Computed values

## non-crystalline InGaZnO₄, O atom (neighbours Ga at 1.84 Å (which has 4 O), In at 2.06 Å (4 O), In at 2.22 Å (6 O); 2.46 Å from the defect) at an O vacancy (charge +2; the missing O was bonded to 2 In and 1 Ga; nearest metals Ga at 2.1 Å, In at 2.5 Å, In at 2.5 Å, Ga at 2.6 Å and Ga at 3.3 Å)
HSE06 on r2SCAN geometries results
remark: such values missed their lab check; a learned potential made the glass
¹⁷O quadrupolar coupling constant C_Q: 5.78 MHz
asymmetry ηQ of the quadrupole coupling tensor: 0.16

## amorphous indium gallium oxide with an atomic In:Ga ratio of 2:1, O atom (bonded to 3 In and 1 Ga at 1.96 to 2.27 Å), defect-free, quenched sample 2
r²SCAN results
remark: such values missed their lab check; a learned potential made the glass
¹⁷O quadrupolar coupling constant C_Q: -2.40 MHz
asymmetry ηQ of the quadrupole coupling tensor: 0.48

## amorphous In-Ga-Zn-O (In:Ga:Zn = 3:1:2), O atom (bonded to 2 In and 2 Zn at 1.91 to 2.37 Å), defect-free, quenched sample 2
r2SCAN with semicore states results
remark: such values missed their lab check; a learned potential made the glass
¹⁷O quadrupolar coupling constant C_Q: -2.42 MHz

## amorphous indium zinc oxide with an atomic In:Zn ratio of 1:2, O atom (of a hydroxyl; neighbours Zn at 2.05 Å (which has 4 O), Zn at 2.23 Å (4 O), In at 2.29 Å (6 O), Zn at 2.44 Å (5 O); H at 0.972 Å; 0.97 Å from the defect) at interstitial H (charge +1; as a hydroxyl; nearest metals Zn at 2.4 Å, Zn at 2.6 Å, Zn at 2.6 Å, In at 2.7 Å and Zn at 2.8 Å)
r²SCAN results
remark: such values missed their lab check; a learned potential made the glass
¹⁷O quadrupolar coupling constant C_Q: -6.10 MHz
asymmetry ηQ of the quadrupole coupling tensor: 0.27

## amorphous In-Ga-Zn-O (In:Ga:Zn = 2:1:2), O atom (bonded to 2 In, 1 Ga and 1 Zn; 3.84 Å from the defect) at interstitial H (charge +1; as a hydroxyl; nearest metals Zn at 2.5 Å, Zn at 2.6 Å, In at 2.8 Å, Zn at 2.9 Å and Zn at 3.0 Å)
r²SCAN results
remark: such values missed their lab check; a learned potential made the glass
¹⁷O quadrupolar coupling constant C_Q: -2.00 MHz
asymmetry ηQ of the quadrupole coupling tensor: 0.88

## amorphous In-Ga-Zn-O (In:Ga:Zn = 4:2:3), O atom (bonded to 3 In at 2.04 to 2.12 Å), defect-free, quenched sample 2
HSE06 on r2SCAN geometries results
remark: such values missed their lab check; a learned potential made the glass
¹⁷O quadrupolar coupling constant C_Q: 6.53 MHz

## amorphous indium gallium oxide with an atomic In:Ga ratio of 1:5, O atom (bonded to 3 Ga; 2.65 Å from the defect) at an O vacancy (charge +2; the missing O was bonded to 3 Ga; nearest metals Ga at 2.1 Å, Ga at 2.6 Å, Ga at 2.7 Å, Ga at 3.1 Å and Ga at 3.4 Å)
LAK on r2SCAN geometries results
remark: such values missed their lab check; a learned potential made the glass; includes a lasting rearrangement of the glass
¹⁷O quadrupolar coupling constant C_Q: 4.41 MHz

## amorphous gallium zinc oxide with an atomic Ga:Zn ratio of 5:1, O atom (bonded to 2 Ga and 1 Zn; 3.08 Å from the defect) at an O vacancy (charge +2; the missing O was bonded to 2 Ga and 2 Zn; nearest metals Ga at 2.2 Å, Ga at 2.4 Å, Zn at 2.5 Å, Zn at 2.7 Å and Ga at 3.0 Å)
r²SCAN results
remark: such values missed their lab check; a learned potential made the glass; includes a lasting rearrangement of the glass
¹⁷O quadrupolar coupling constant C_Q: 5.52 MHz
asymmetry ηQ of the quadrupole coupling tensor: 0.24